Simulation summary

According to r2SCAN meta-GGA, orthorhombic Pt2CoSc3 (Cmmm) has an atomic volume of 17.1 Å3/atom. According to r2SCAN meta-GGA, tetragonal Al4CuPd3Y2 (P-4m2) has an atomic volume of 18.2 Å3/atom. At the r2SCAN meta-GGA level, La2Ru2Ga (Cmce) shows an atomic volume of 22.0 Å3/atom. According to r2SCAN meta-GGA, monoclinic MoNb3Ta (Cm) has an atomic volume of 17.5 Å3/atom.